Simulation summary

## Ag₃Dy₂RbTe₅ (#63)
r2SCAN+rVV10 shifted to the HSE06 gap results
index of refraction along a at a wavelength of 589 nm: 3.58
refractive index along the b axis at 589 nm: 3.40
refractive index along the c axis at 589 nm: 3.69

## F₇Li₂Rb₂Sr (#12)
r2SCAN shifted to the HSE06 gap results
n (λ = 589 nm, E at 40° to c): 0.33
refractive index along the b axis at 589 nm: 1.26
refractive index at 589 nm in a direction 48° from the a axis: 1.35

## Ag₂GePbS₄ (#40)
r2SCAN shifted to the HSE06 gap results
index of refraction along a at a wavelength of 589 nm: 3.03
refractive index along the b axis at 589 nm: 2.95
refractive index along the c axis at 589 nm: 2.99

## CuDy₂S₄Tl (#63)
r2SCAN shifted to the HSE06 gap results
index of refraction along a at a wavelength of 589 nm: 2.76
refractive index along the b axis at 589 nm: 2.73
refractive index along the c axis at 589 nm: 2.79

## CaNi₂O₄ (#57)
r2SCAN+U shifted to the HSE06 gap results
index of refraction along a at a wavelength of 589 nm: 2.98
refractive index along the b axis at 589 nm: 3.09
refractive index along the c axis at 589 nm: 3.83

## NaPbInF6 (P42nm)
r2SCAN shifted to the HSE06 gap+SOC results
refractive index perpendicular to the c axis at 589 nm: 1.57
refractive index along the c axis at 589 nm: 1.61

## F₂Ge₂Ho₃LiO₈ (#15)
r2SCAN shifted to the HSE06 gap results
refractive index at 589 nm in a direction 17° from the a axis: 1.78
refractive index along the b axis at 589 nm: 1.80
n (λ = 589 nm, E at 23° to c): 1.81

## K2Gd4Cu4S9 (C2/m)
r2SCAN shifted to the HSE06 gap results
refractive index at 589 nm in a direction 13° from the a axis: 2.65
refractive index along the b axis at 589 nm: 2.70
n (λ = 589 nm, E at 33° to c): 2.81

## C15H11AgCl3N5O3 (P-1)
r2SCAN+rVV10 shifted to the HSE06 gap results
refractive index at 589 nm in a direction 30° from the a axis: 1.66
n (λ = 589 nm, E at 48° to c): 2.00
refractive index n at 43° from [010] (λ = 589 nm): 2.04

## CuGdSe₃Sr (#62)
r2SCAN+rVV10 shifted to the HSE06 gap results
index of refraction along a at a wavelength of 589 nm: 2.85
refractive index along the b axis at 589 nm: 2.89
refractive index along the c axis at 589 nm: 2.77

## HgRb₂Se₄Sn (#121)
r2SCAN+rVV10 shifted to the HSE06 gap results
refractive index perpendicular to the c axis at 589 nm: 2.56
refractive index along the c axis at 589 nm: 2.87

## CsTlOsO4 (I-4)
r2SCAN+rVV10 shifted to the HSE06 gap results
refractive index perpendicular to the c axis at 589 nm: 2.13
refractive index along the c axis at 589 nm: 1.91

## Mn4GeS8 (F222)
r2SCAN shifted to the HSE06 gap results
index of refraction along a at a wavelength of 589 nm: 3.39
refractive index along the b axis at 589 nm: 3.42
refractive index along the c axis at 589 nm: 2.64

## RaCaFe4O8 (P-31m)
r2SCAN+U shifted to the HSE06 gap results
refractive index perpendicular to the c axis at 589 nm: 2.04
refractive index along the c axis at 589 nm: 2.08

## MgNa₂Si (#194)
r2SCAN shifted to the HSE06 gap results
refractive index perpendicular to the c axis at 589 nm: 4.03
refractive index along the c axis at 589 nm: 3.74

## PuRa₃Se₇ (#44)
r2SCAN+rVV10 shifted to the HSE06 gap results
index of refraction along a at a wavelength of 589 nm: 2.64
refractive index along the b axis at 589 nm: 2.13
refractive index along the c axis at 589 nm: 2.49

## lithium metaarsenate (LiAsO₃) (#15)
r2SCAN shifted to the HSE06 gap results
n (λ = 589 nm, E at 6° to c): 1.70
refractive index along the b axis at 589 nm: 1.75
refractive index (589 nm, nearly ⊥ bc plane): 1.76

## cobalt pyrophosphate (Co₂P₂O₇) (#15)
r2SCAN+U shifted to the HSE06 gap results
n (λ = 589 nm, E at 32° to c): 1.69
refractive index at 589 nm in a direction 49° from the a axis: 1.72
refractive index along the b axis at 589 nm: 1.75

## Cl₂Cs₃I (#164)
r2SCAN shifted to the HSE06 gap+SOC results
refractive index perpendicular to the c axis at 589 nm: 1.66
refractive index along the c axis at 589 nm: 1.67

## C₁₀H₁₈O₇ (#4)
r2SCAN+rVV10 shifted to the HSE06 gap results
n (λ = 589 nm, E at 16° to c): 1.55
refractive index along the b axis at 589 nm: 1.57
refractive index at 589 nm in a direction 15° from the a axis: 1.58

## AcH₄Ir (#15)
r2SCAN shifted to the HSE06 gap results
refractive index at 589 nm in a direction 37° from the a axis: 2.85
refractive index along the b axis at 589 nm: 2.96
n (λ = 589 nm, E at 21° to c): 3.67

## NNiO₅P (#31)
r2SCAN+U+rVV10 shifted to the HSE06 gap results
index of refraction along a at a wavelength of 589 nm: 1.66
refractive index along the b axis at 589 nm: 1.98
refractive index along the c axis at 589 nm: 1.94

## NaCdAuTe2 (Pccm)
r2SCAN+rVV10 shifted to the HSE06 gap results
index of refraction along a at a wavelength of 589 nm: 2.98
refractive index along the b axis at 589 nm: 3.45
refractive index along the c axis at 589 nm: 2.89

## rubidium arsenide (Rb₃As) (#194)
r2SCAN+rVV10 shifted to the HSE06 gap results
refractive index perpendicular to the c axis at 589 nm: 1.82
refractive index along the c axis at 589 nm: 2.93